Simulation summary

## NiOReTi₃V (space group I4₁md, #109)
DFT (r2SCAN) results
remark: the magnetic order is undecided
maximum on-site magnetic moment: 0.40 μB
saturation magnetization: 0.11 T
absolute value of the spin polarization at EF: 11 %
lowest energy among non-FM spin configurations, referenced to FM: 1 meV per magnetic atom

## CoNi₂Pt₂ (space group R-3m, #166)
DFT (r2SCAN) results
maximum on-site magnetic moment: 2.06 μB
saturation magnetization: 0.70 T
absolute value of the spin polarization at EF: 66 %
lowest energy among non-FM spin configurations, referenced to FM: 6 meV per magnetic atom

## Bi₆Cs₂Pb₅Ti₉ (space group Fmmm, #69)
r2SCAN+rVV10 results
remark: the magnetic order is undecided
maximum on-site magnetic moment: 0.78 μB
saturation magnetization: 0.04 T
absolute value of the spin polarization at EF: 6 %
lowest energy among non-FM spin configurations, referenced to FM: 0.0 meV per magnetic atom

## AlGd₃NiO₇ (space group P6₃, #173)
DFT (r2SCAN) results
remark: the magnetic order is undecided
maximum on-site magnetic moment: 6.87 μB
saturation magnetization: 0.00 T
lowest energy among non-FM spin configurations, referenced to FM: -2 meV per magnetic atom

## CuNi2(PO4)2 (space group P21/c)
r2SCAN+U+rVV10 results
maximum on-site magnetic moment: 1.71 μB
saturation magnetization: 0.25 T
lowest energy among non-FM spin configurations, referenced to FM: -17 meV per magnetic atom

## Mg₃NiO₄ (space group Pm-3m, #221)
r2SCAN+U+rVV10 results
maximum on-site magnetic moment: 1.64 μB
saturation magnetization: 0.00 T
lowest energy among non-FM spin configurations, referenced to FM: -141 meV per magnetic atom

## HfO₄Pa (space group P2/c, #13)
DFT (r2SCAN) results
maximum on-site magnetic moment: 0.76 μB
saturation magnetization: 0.00 T
lowest energy among non-FM spin configurations, referenced to FM: -9 meV per magnetic atom

## CoNi₉ (space group Cmcm, #63)
DFT (r2SCAN) results
maximum on-site magnetic moment: 2.00 μB
saturation magnetization: 0.93 T
absolute value of the spin polarization at EF: 73 %
lowest energy among non-FM spin configurations, referenced to FM: 36 meV per magnetic atom
expt.: Co0.1Ni0.9 (alloy, fcc, Fm-3m): saturation moment per atom 0.712 μB (298 K)

## AlB₆GdNO₁₇Sr₅Y (space group P1, #1)
DFT (r2SCAN) results
remark: the magnetic order is undecided
maximum on-site magnetic moment: 6.89 μB
saturation magnetization: 0.21 T
lowest energy among non-FM spin configurations, referenced to FM: 0.0 meV per magnetic atom

## Mn₄Se₈Si (space group F-43m, #216)
DFT (r2SCAN) results
maximum on-site magnetic moment: 3.87 μB
saturation magnetization: 0.65 T
absolute value of the spin polarization at EF: 90 %
lowest energy among non-FM spin configurations, referenced to FM: 32.9 meV per magnetic atom

## CaO₆RhTe (space group P312, #149)
DFT (r2SCAN) results
remark: the magnetic order is undecided
maximum on-site magnetic moment: 0.50 μB
saturation magnetization: 0.10 T
lowest energy among non-FM spin configurations, referenced to FM: 0.0 meV per magnetic atom

## As₂PaY (space group P4/nmm, #129)
DFT (r2SCAN) results
remark: the magnetic order is undecided
maximum on-site magnetic moment: 0.43 μB
saturation magnetization: 0.00 T
absolute value of the spin polarization at EF: 0.00 %
lowest energy among non-FM spin configurations, referenced to FM: -2 meV per magnetic atom

## tantalum(IV) telluride (space group R3m, #160)
r2SCAN+D4 results
maximum on-site magnetic moment: 0.47 μB
saturation magnetization: 0.00 T
lowest energy among non-FM spin configurations, referenced to FM: -13 meV per magnetic atom

## B₄MnSc (space group Pbam, #55)
DFT (r2SCAN) results
maximum on-site magnetic moment: 1.78 μB
saturation magnetization: 0.00 T
absolute value of the spin polarization at EF: 0.00 %
lowest energy among non-FM spin configurations, referenced to FM: -12 meV per magnetic atom

## Bi₂Ca₃Ho₃Mn (space group P-62m, #189)
DFT (r2SCAN) results
remark: 4f moments left out
maximum on-site magnetic moment: 4.16 μB
saturation magnetization: 0.06 T
absolute value of the spin polarization at EF: 76 %
lowest energy among non-FM spin configurations, referenced to FM: 79 meV per magnetic atom

## iron(III) molybdate (space group P-1, #2)
r2SCAN+U+rVV10 results
maximum on-site magnetic moment: 3.99 μB
saturation magnetization: 0.00 T
lowest energy among non-FM spin configurations, referenced to FM: -8 meV per magnetic atom
expt.: Fe2Mo3O12 (monoclinic, P21/c): ordered moment 4.34 μB (for Fe, 2 K, average over the Fe sites, powder neutron diffraction)

## Al₉Gd₆NO₂₃Si (space group C2, #5)
DFT (r2SCAN) results
remark: the magnetic order is undecided
maximum on-site magnetic moment: 6.88 μB
saturation magnetization: 0.18 T
lowest energy among non-FM spin configurations, referenced to FM: -1 meV per magnetic atom

## CoErSi (space group P4/nmm, #129)
DFT (r2SCAN) results
remark: 4f moments left out
maximum on-site magnetic moment: 0.86 μB
saturation magnetization: 0.00 T
absolute value of the spin polarization at EF: 0.00 %
lowest energy among non-FM spin configurations, referenced to FM: -13.7 meV per magnetic atom

## CeCu3Mn4O12 (space group Im-3)
DFT (r2SCAN) results
maximum on-site magnetic moment: 2.84 μB
saturation magnetization: 0.61 T
absolute value of the spin polarization at EF: 3 %
lowest energy among non-FM spin configurations, referenced to FM: -85 meV per magnetic atom

## Co₃Pd₄Rh₂ (space group Cmcm, #63)
DFT (r2SCAN) results
maximum on-site magnetic moment: 2.27 μB
saturation magnetization: 0.96 T
absolute value of the spin polarization at EF: 69 %
lowest energy among non-FM spin configurations, referenced to FM: 17.1 meV per magnetic atom

## CrB-type CoY (space group Cmcm, #63)
DFT (r2SCAN) results
maximum on-site magnetic moment: 1.48 μB
saturation magnetization: 0.00 T
absolute value of the spin polarization at EF: 0.00 %
lowest energy among non-FM spin configurations, referenced to FM: -65 meV per magnetic atom
expt.: CoY (amorphous): saturation moment per atom 0.3 μB (film, 4.2 K)

## ZnV3O8 (space group C2/m)
r2SCAN+U results
remark: the magnetic order is undecided
maximum on-site magnetic moment: 0.70 μB
saturation magnetization: 0.08 T
lowest energy among non-FM spin configurations, referenced to FM: 0.0 meV per magnetic atom

## Pt₂SnU₂ (space group P4₂/mnm, #136)
DFT (r2SCAN) results
remark: the magnetic order is undecided
maximum on-site magnetic moment: 2.17 μB
saturation magnetization: 0.01 T
absolute value of the spin polarization at EF: 24 %
lowest energy among non-FM spin configurations, referenced to FM: -7 meV per magnetic atom

## BaNb₃Te₃ (space group P2₁/m, #11)
r2SCAN+rVV10 results
remark: the magnetic order is undecided
maximum on-site magnetic moment: 0.27 μB
saturation magnetization: 0.00 T
absolute value of the spin polarization at EF: 0.00 %
lowest energy among non-FM spin configurations, referenced to FM: -3 meV per magnetic atom

## AlO₃V (space group R-3, #148)
hybrid DFT (HSE06) results
maximum on-site magnetic moment: 1.50 μB
saturation magnetization: 0.00 T
lowest energy among non-FM spin configurations, referenced to FM: -34 meV per magnetic atom

## KS₆V₃ (space group P-62m, #189)
DFT (r2SCAN) results
maximum on-site magnetic moment: 1.01 μB
saturation magnetization: 0.00 T
lowest energy among non-FM spin configurations, referenced to FM: -40 meV per magnetic atom

## AsLi₁₂Mo₅O₂₄ (space group P1, #1)
DFT (r2SCAN) results
remark: the magnetic order is undecided
maximum on-site magnetic moment: 0.50 μB
saturation magnetization: 0.02 T
lowest energy among non-FM spin configurations, referenced to FM: 0.0 meV per magnetic atom

## Co2O3 (space group C2/m)
r2SCAN+U+rVV10 results
maximum on-site magnetic moment: 2.71 μB
saturation magnetization: 0.00 T
lowest energy among non-FM spin configurations, referenced to FM: -134 meV per magnetic atom

## O₃PbTc (space group Cmc2₁, #36)
DFT (r2SCAN) results
maximum on-site magnetic moment: 1.41 μB
saturation magnetization: 0.00 T

## Ca16La7BeSb8O48 (space group P1)
r2SCANh results
remark: the magnetic order is undecided
maximum on-site magnetic moment: 0.62 μB

## NiMn2TiO6 (space group R-3)
r2SCAN+U results
maximum on-site magnetic moment: 4.06 μB
saturation magnetization: 0.68 T
lowest energy among non-FM spin configurations, referenced to FM: -25 meV per magnetic atom

## B₅CMn₆ (space group Amm2, #38)
DFT (r2SCAN) results
maximum on-site magnetic moment: 2.43 μB
saturation magnetization: 1.59 T
absolute value of the spin polarization at EF: 8 %
lowest energy among non-FM spin configurations, referenced to FM: 7 meV per magnetic atom